DFT results

crystal & symmetry & system & experimental value & functional & remark & result \\
\hline
1T'-tantalum ditelluride & C2/m, No. 12 & - & - & rev-vdW-DF2 & - & formation energy -0.35 eV per atom \\
CaPbTi$_{2}$O$_{6}$ & Pmm2, No. 25 & - & - & DFT-LDA & doubtful: it includes the strain energy of another functional's geometry & formation energy -3.07 eV per atom \\
Li$_{3}$Al$_{2}$ & - & slab cut parallel to the (10$\bar{1}$1) plane, approx. thickness: 11 Å, orientation: {411} (parent cubic basis), substitution: Zn for outermost Li & - & GGA-PBEsol & - & calculated band gap 0.00 eV \\
IrCu & P-6m2 & (11-20) surface, 4.0 Å film & - & DFT-LDA & - & work function 4.81 eV \\
Zn$_{4}$GeSiO$_{8}$ & I$\bar{4}$, No. 82 & neutral native Zn interstitial, supercell of 28 atoms & - & HSE06@PBE & - & calculated widest gap near the Fermi level 3.815 eV; calculated gap between filled and empty levels 3.815 eV \\
InGaBP3 & P3m1 & - & - & PET-OMat-S (machine-learned potential) & without LO-TO splitting & highest zone-center phonon 710 cm⁻¹ \\
MgHf$_{2}$O$_{5}$ & Cmcm, No. 63 & (001) slab, 15.5-Å-thick slab & - & r²SCAN & - & electron affinity 1.42 eV \\
LuIn$_{3}$ & Pm$\bar{3}$m, No. 221 & - & - & BLYP & - & density of states within about 0.2 eV of the Fermi level 0.406 states/eV per atom \\
CuZn & R-3m & (10-10) surface, 4.5 Å film & - & WC & doubtful: it includes the strain energy of another functional's geometry & surface energy 1.77 J/m² \\
Al$_{2}$Cd & I4/mmm, No. 139 & (100) slab, 9.1-Å-thick slab & - & GGA-PBEsol & doubtful: it includes the strain energy of another functional's geometry & surface energy 0.81 J/m² \\
CoNiAl$_{2}$ & - & slab cut parallel to the (110) plane, thickness of about 10 Å, with substitution of the outermost Al by Cu & - & GGA-PBEsol & - & density of states within about 0.2 eV of the Fermi level 0.757 states/eV per atom; spin polarisation near the Fermi level -24.54 %; largest spin moment on one atom 1.197 μB \\
B1 scandium mononitride & - & - & - & GGA-PBE & doubtful & shear modulus (Hill average) 153.0 GPa; Young's modulus (Hill average) 365.4 GPa; elastic constant C11 385.5 GPa; elastic constant C12 106.1 GPa; elastic constant C44 162.6 GPa; Poisson's ratio (Hill average) 0.194 \\
SnO2 & P3221 & (0001) surface, 10.6 Å film & SnO2 (P42/mnm): ionisation energy 7.9 eV & HSE06@PBE & - & ionization energy 8.88 eV \\
GaAlAs$_{2}$ & - & slab cut parallel to the (11$\bar{2}$0) plane, ≈10-Å-thick layer, film plane {110} in the underlying cubic frame & - & PBEsol+D3 & - & electron affinity 4.40 eV \\
Cd$_{3}$S$_{2}$Se & P3m1, No. 156 & (11$\bar{2}$0) slab, 6.4-Å-thick slab & - & HSE & - & calculated band gap 2.59 eV \\
Tl$_{2}$BiSbSe$_{4}$ & C2/m, No. 12 & (010) slab, 10.5-Å-thick slab & - & GGA-PBEsol & - & work function 4.37 eV \\